Compound; System; Method; Remark; Result
bare TiN(100); "reaction toluidine → C7H8N* + H* (by C-H scission, on the surface's metal atoms; toluidine = p-toluidine), 1.16 nm² cell"; r2SCAN+rVV10; this method missed its lab check on barriers; "barrier height measured from the adsorbed state 1.55 eV; transition-state energy referenced to the reactants at infinite separation 0.03 eV"
amorphous Si₂N₂O substrate exposing 1.7 NH₂, 3.4 OH and 3.4 NH sites per square nanometer; "reaction BuSH → SBu* + H* (by S-H scission, opening one of the surface's Si-N bonds; BuSH = butanethiol), 1.18 nm² of surface per supercell"; optB88-vdW//r2SCAN+rVV10; "r2SCAN+rVV10 missed its lab check on barriers; its edge-sharing tetrahedra may be unusually reactive; one patch of a glass that a learned potential made; the slab has a lower form"; "barrier height measured from the adsorbed state 1.41 eV; transition-state energy referenced to the reactants at infinite separation 0.56 eV"
α-cristobalite SiO2(101) with 4.9 Si-CH3 per nm²; etch step (*O)3Si(CH3) + HF(g) → (*O)3SiF + CH4(g) (HF replacing CH3), periodic surface cell, 1.63 nm² in area; ωB97M-V//r2SCAN+rVV10 with a CCSD(T) cluster correction; r2SCAN+rVV10 missed its lab check on barriers; "barrier height measured from the adsorbed state 2.20 eV; energy of the TS referenced to the separated reactants 1.81 eV; reverse reaction barrier with the products still adsorbed 3.52 eV"
bare copper(111); reaction Mo(NtBu)2(NMe2)2 → Mo(NtBu)(NMe2)2* + NtBu* (Mo(NtBu)2(NMe2)2 = bis(tert-butylimido)bis(dimethylamido)molybdenum), 1.48 nm² of surface per supercell; optB88-vdW//r2SCAN+rVV10; r2SCAN+rVV10 missed its lab check on barriers; "barrier height measured from the adsorbed state 1.15 eV; transition-state energy referenced to the reactants at infinite separation -0.28 eV"
bare ruthenium(0001); reaction Ta(NtBu)(NMe2)3 → Ta(NMe2)3* + NtBu* (Ta(NtBu)(NMe2)3 = (tert-butylimido)tris(dimethylamido)tantalum), 1.01 nm² of surface per supercell; r2SCAN+rVV10; "this method missed its lab check on barriers; crowded by its periodic images"; "barrier height measured from the adsorbed state 0.80 eV; transition-state energy referenced to the reactants at infinite separation -3.22 eV"
α-AlF₃(01-12) with a single AlF₃ ad-unit; "ligand transfer F* + SiCl4 → Cl* + SiFCl3, which hands Cl to the added Al atom (originally bonded to 5 F; already with 1 Cl in place of as many F), periodic surface cell, 1.92 nm² in area"; RPBE//r2SCAN+rVV10; "r2SCAN+rVV10 missed its lab check on barriers; a lower path may exist; the barrier may be largely the molecule's release from another site"; "barrier height measured from the adsorbed state 1.37 eV; energy of the TS referenced to the separated reactants 1.73 eV; reverse reaction barrier with the products still adsorbed 1.48 eV; effective barrier including desorption, defined as the largest rise from any state to a later state 1.73 eV"
clean C54-TiSi₂(001) surface; "reaction Hacac → acac* + H* (by O-H scission; Hacac = acetylacetone (enol)), 1.57 nm² of surface per supercell"; optB88-vdW//r2SCAN+rVV10; "r2SCAN+rVV10 missed its lab check on barriers; its electronic state is in doubt; other bonds change too; the slab has a lower form"; "barrier height measured from the adsorbed state 0.92 eV; transition-state energy referenced to the reactants at infinite separation -1.46 eV"
a-Si₃N₄ with coverages of 4.3 nm⁻² for F and 4.3 nm⁻² for NH; "etch step (*N)2SiF2 + HF(g) + NH3(g) → (*N)SiF3 + *NH + NH3(g) (HF breaking the Si-N back bond, with NH3 as the proton's relay; once the site has reacted with 1 HF), reacting Si: initial d(Si-F) = 1.58, 1.58 Å, d(Si-N) = 1.72, 1.74 Å, 1.72 Å bond broken, 1.16 nm² supercell"; RPBE//r2SCAN+rVV10; "r2SCAN+rVV10 missed its lab check on barriers; a higher saddle may lie on the way; a lower adsorbed state, with the proton already passed, may exist; its edge-sharing tetrahedra may be unusually reactive; one patch of a glass that a learned potential made; one site of one small amorphous model; the surface is metastable, as it has a lower form"; barrier height ΔE‡ above the adsorbed pre-reaction complex 0.96 eV
amorphous InGaZnO₄ film surface with an areal OH density of 6.9/nm²; "reaction O-[C3H9Si]* + Ru(EtCp)2 → O-Ru(EtCp)* + [C3H9Si]EtCp (Ru(EtCp)2 = bis(ethylcyclopentadienyl)ruthenium) at a full inhibitor layer of (dimethylamino)trimethylsilane (bound by SiMe3(NMe2) + H* → SiC3H9* + C2H7N; 3.4 per nm²), 1.16 nm² of surface per supercell"; HSE06-D3(BJ)//r2SCAN+rVV10; "not checked against measurements; crowded by its periodic images; from a constrained structure, not a true saddle; one patch of a glass that a learned potential made; the slab has a lower form"; barrier height measured from the adsorbed state 6.69 eV
H-terminated Ge(001)-(2×1); "reaction GaCl3(g) + H* → GaCl2* + HCl(g) (exchange with a surface group; the two bonds swap partners) at a surface Ge atom, slab model with a 2.56 nm² lateral cell"; r2SCAN+rVV10; "not checked against measurements; a lower path may exist"; "ΔE‡ (from the adsorbed state) 1.14 eV; apparent barrier referenced to separated reactants 0.31 eV; reverse activation barrier measured from the adsorbed final state 0.71 eV; energetic span of the reaction path, desorption included (largest rise from any state to a later one) 1.14 eV"
a-La₂Si₂O₇; reaction Si-O + H2O → Si-OH + H-O of one molecule with one Si-O bond, one scissile bond of 1.62 Å chosen for a low-energy product, 4 O around the attacked Si, 1 Si and 2 La around the leaving O at 100° and 145° to the scissile bond; rev-vdW-DF2 on r2SCAN+rVV10 geometries; "barely checked against measurements; a learned potential made the glass; other bonds change too; probably about 0.2 eV too low, to judge by coupled cluster on molecules; the search is unsure in glasses with a metal; includes the molecule's move from another atom, where it may react more easily; a higher saddle may lie on the way"; barrier height from the molecule's lowest-energy configuration adjacent to the bond 1.12 eV
otherwise H-covered Si(001)-2×1; "reaction SiHCl3(g) → SiHCl2* + Cl* (dissociative adsorption; SiHCl2 goes to the C atom and Cl to the Si atom) at the two atoms of one dimer (bare Si and bare C), 2.36 nm² cell"; r2SCAN+rVV10; this method missed its lab check on barriers; "ΔE‡ (from the adsorbed state) 0.26 eV; apparent barrier referenced to separated reactants -0.13 eV; reverse reaction barrier 2.37 eV; energetic span of the reaction path (largest rise from any state to a later one) 0.26 eV"